First-principles data

Crystal & Symmetry & Case & Method & Calculated band-gap energy [eV] \\
\hline
GeTeF$_{6}$ & R$\bar{3}$ & at 5 GPa & PBE0 & 3.84 \\
PdCu$_{4}$Sn & F$\bar{4}$3m & - & rMS-RPBEl & 0.00 \\